1. theta-tantalum mononitride: DFT (PBEsol) (remark: without LO-TO splitting) highest zone-center phonon 555 cm-1